DFT results

monoclinic Hg<sub>2</sub>Pt<sub>2</sub>Ga (space group No. 15) by PET-OMat-S (machine-learned potential) => volume 19.8 Å³/atom
orthorhombic InAl<sub>2</sub>Sb<sub>3</sub> (space group No. 44) by r2SCAN meta-GGA => transverse speed of sound in a polycrystal 2.471 km/s, elastic Debye temperature 259.7 K
orthorhombic MnS<sub>2</sub> (space group No. 42) by r2SCAN+D3(BJ) => density 3.606 g/cm³, mean distance to the nearest neighbour 2.366 Å, lattice constant a 3.319 Å, lattice constant b 11.57 Å, lattice constant c 5.709 Å, mean distance from the Mn site to its 6 nearest neighbours 2.370 Å; vs experiment: MnS2 (cubic, Pa-3): density = 3.463 g/cm³
monoclinic Au<sub>3</sub>AlSbAs (space group No. 11) by DFT (PBEsol) => density of states within about 0.4 eV of the Fermi level 0.392 states/eV per atom